DFT results

Compound; Space group; Case; Theory; Vacuum work function [eV]
FeNi2Ir2; R-3m; (01-18) surface; r2SCAN; 5.08
Ru3Al2Si; Cmmm; (131)-oriented surface; r2SCAN; 4.74
Mo3NiPt2; Cmmm; (130)-oriented surface; r2SCAN; 4.63
RhSn; P2_13; (210)-oriented surface; r2SCAN; 4.55
Ta3Re4Al; I4/mmm; (114)-oriented surface; r2SCAN; 4.85
Ti8Al4CN3; P-3m1; (10-10)-oriented surface; r2SCAN; 4.00
TaRh3Al2; P4/mmm; (110) surface; r2SCAN; 4.74
Tm3Pt3Ga8; Immm; (112) surface; r2SCAN; 4.02
NiPtCuIn; Pmmm; (110) surface, no spin; r2SCAN; 4.25
LaNiZn; C2/m; (001)-oriented surface, spin-paired calculation; r2SCAN; 2.53
IrPt3Si2; I-42d; (102)-oriented surface; r2SCAN; 5.14
TiTa3S2; P4/nmm; (001) surface; vdW-DF3-opt2; 4.45
Sc5Se6S2; P4_332; (210)-oriented surface; r2SCAN+rVV10; 5.86
FeIr4; I4/m; (120)-oriented surface; r2SCAN; 4.76
ZrTaC2; I4_1/amd; (100)-oriented surface; r2SCAN; 3.24
TiTaBi; P4/nmm; (001)-oriented surface; r2SCAN; 4.17